First-principles data

Crystal & System & Theory & Remark & Result \\
\hline
the reaction cyclo[C(CH2CH3)(O)CHCHCHCHCH]* → cyclo[C(CH2CH3)(O)CCHCHCHCH]* + H* on Mo(321) & - & optB88-vdW//rev-vdW-DF2 & the same calculation in rev-vdW-DF2 missed its lab check & intrinsic activation energy of the surface step, from the adsorbed reactant 0.92 eV \\
reaction Ti(CH3NCH2)* → Ti* + CH3NCH2* on Al-terminated γ-TiAl(110) & - & optB88-vdW//rev-vdW-DF2 & the same calculation in rev-vdW-DF2 missed its lab check; the surface itself rearranges; a much lower path may exist & intrinsic activation energy of the surface step, from the adsorbed reactant 1.69 eV \\
BF* dissociation to B* and F* on the Rh(211) surface & - & r²SCAN+rVV10//rev-vdW-DF2 & the same calculation in rev-vdW-DF2 missed its lab check; the slab's lower magnetic state isn't used & intrinsic activation energy of the surface step, from the adsorbed reactant 1.61 eV \\
the reaction Si2* → 2 Si* on Si-terminated NiSi2(111) & - & optB88-vdW//rev-vdW-DF2 & the same calculation in rev-vdW-DF2 missed its lab check; an adsorbate's atoms are at most weakly bonded to each other & intrinsic activation energy of the surface step, from the adsorbed reactant 0.03 eV \\
reaction Al(iPr-amd)(C2H5)2* → Al(C2H5)2* + iPr-amd* on Al-terminated θ-CuAl2(001) & iPr-amd: N,N'-diisopropylacetamidinate & optB88-vdW//rev-vdW-DF2 & the same calculation in rev-vdW-DF2 missed its lab check; the saddle has no imaginary mode on a rigid slab; DFT didn't follow the whole path & intrinsic activation energy of the surface step, from the adsorbed reactant 0.79 eV; apparent activation energy relative to the gas-phase reactant -0.40 eV \\
cyclopentadienyl transfer from adsorbed Al(CH3CH(CH2)CH3)(Cp) to the Al/Sc-terminated Al3Sc(111) surface to leave adsorbed Al(CH3CH(CH2)CH3) & - & optB88-vdW//rev-vdW-DF2 & the same calculation in rev-vdW-DF2 missed its lab check & intrinsic activation energy of the surface step, from the adsorbed reactant 0.18 eV \\
elementary step CH3CHCO* + * → CH2CHCO* + H* on Co(0001) & - & r²SCAN+rVV10//rev-vdW-DF2 & the same calculation in rev-vdW-DF2 missed its lab check & intrinsic activation energy of the surface step, from the adsorbed reactant 0.56 eV; apparent activation energy relative to the gas-phase reactant -1.10 eV \\
the reaction Ni(CH3NC(CH3)NCH2)(Me-amd)* → Ni(Me-amd)* + CH3NC(CH3)NCH2* on Al/Ni-terminated NiAl(110) & Me-amd: N,N'-dimethylacetamidinate & RPBE//rev-vdW-DF2 & - & intrinsic activation energy of the surface step, from the adsorbed reactant 0.12 eV \\
surface reaction CH3CH2CH2CH2_ads → CH3CH2CH2CH_ads + H_ads on RhAl(110), Al/Rh termination & - & RPBE//rev-vdW-DF2 & - & intrinsic activation energy of the surface step, from the adsorbed reactant 0.64 eV \\
elementary step CH2CHCH2* + * → CH2CHCH* + H* on CoSi2(111) with Si termination & - & rev-vdW-DF2 & this method missed its lab check; the barrier may be too low, as DFT didn't follow the whole path & intrinsic activation energy of the surface step, from the adsorbed reactant 0.89 eV \\
the reaction CH3C(O)CHC(CH2)O* → CH3C(O)CHCCH2* + O* on Si-terminated PtSi(011) (axes b < a < c) & - & rev-vdW-DF2 & this method missed its lab check & intrinsic activation energy of the surface step, from the adsorbed reactant 1.34 eV \\
bond scission in Mo(NH2)(CO)4* to give Mo(NH2)(CO)3* and CO* on a β-Mo2N(001) slab terminated by Mo and N atoms & - & r²SCAN+rVV10//rev-vdW-DF2 & the same calculation in rev-vdW-DF2 missed its lab check & intrinsic activation energy of the surface step, from the adsorbed reactant 0.14 eV \\
reaction AlH2(EtCp)* → AlH2* + (EtCp)* on Al-terminated RuAl(100) & - & r²SCAN+rVV10//rev-vdW-DF2 & the same calculation in rev-vdW-DF2 missed its lab check & intrinsic activation energy of the surface step, from the adsorbed reactant 0.90 eV; apparent activation energy relative to the gas-phase reactant -1.94 eV \\
reaction C2H5* → C2H4* + H* on Si-terminated ZrSi2(021) (axes c < a < b) & - & r²SCAN+rVV10//rev-vdW-DF2 & the same calculation in rev-vdW-DF2 missed its lab check & intrinsic activation energy of the surface step, from the adsorbed reactant 1.69 eV \\
dissociation of adsorbed hfac into CF2C(O)CHC(CF3)O* and F* on Cu(111) & hfac: hexafluoroacetylacetonate & rev-vdW-DF2 & this method missed its lab check & intrinsic activation energy of the surface step, from the adsorbed reactant 0.92 eV \\
surface reaction SiHCl2_ads → SiHCl_ads + Cl_ads on NiSi(111), Ni/Si termination & - & rev-vdW-DF2 & this method missed its lab check & intrinsic activation energy of the surface step, from the adsorbed reactant 0.27 eV \\
reaction cyclo[CH(CH(CH3)2)CH2CH2CH(CH3)CH2CH2]* → cyclo[C(CH(CH3)2)CH2CH2CH(CH3)CH2CH2]* + H* on Ru(10-11) & - & RPBE//rev-vdW-DF2 & a lower path, on which other bonds change too, may exist; the reactant is unbound in this method, so this means little & intrinsic activation energy of the surface step, from the adsorbed reactant 1.75 eV \\
the reaction Co(CH2CHCH2)(CO)* → Co(CH2CHCH2)* + CO* on Co/Si-terminated CoSi(100) & - & RPBE//rev-vdW-DF2 & - & intrinsic activation energy of the surface step, from the adsorbed reactant 0.23 eV \\
H2* → 2 H* on CH2CHCH2-precovered Ir(111) (2.9 CH2CHCH2/nm²) & simulation cell of 1.03 nm² in the surface plane & r²SCAN+rVV10//rev-vdW-DF2 & the same calculation in rev-vdW-DF2 missed its lab check on clean surfaces' barriers; the saddle is mainly another motion than the bond's breaking & intrinsic activation energy of the surface step, from the adsorbed reactant 0.08 eV; reverse activation energy relative to the separately adsorbed products 1.31 eV; apparent activation energy relative to the gas-phase reactant -0.03 eV \\
elementary step SiCl2I2* + * → SiCl2I* + I* on NbSi2(10-12) with Si termination & - & RPBE//rev-vdW-DF2 & the saddle is mainly another motion than the bond's breaking; the reactant is unbound in this method, so this means little & intrinsic activation energy of the surface step, from the adsorbed reactant 0.25 eV \\
Al(CH3)Br* → AlBr* + CH3* on Al-terminated Al3Ta(110) & - & rev-vdW-DF2 & this method missed its lab check; the saddle has no imaginary mode on a rigid slab & intrinsic activation energy of the surface step, from the adsorbed reactant 0.74 eV \\
reaction Ti(N(CH3)2)2(NH)Cl2* → Ti(N(CH3)2)2(HCl)NCl* on N/Ti-terminated TiN(100) & - & RPBE//rev-vdW-DF2 & - & intrinsic activation energy of the surface step, from the adsorbed reactant 1.72 eV \\
RuCl(CO)* → Ru(CO)* + Cl* on Ru/Si-terminated RuSi(110) with the CsCl structure & - & rev-vdW-DF2 & this method missed its lab check & intrinsic activation energy of the surface step, from the adsorbed reactant 0.89 eV \\
the reaction SiH3Cl* → SiH2Cl* + H* on Si-terminated MnP-type RhSi(011) (axes b < a < c) & - & RPBE//rev-vdW-DF2 & - & intrinsic activation energy of the surface step, from the adsorbed reactant 0.17 eV; apparent activation energy relative to the gas-phase reactant 0.25 eV \\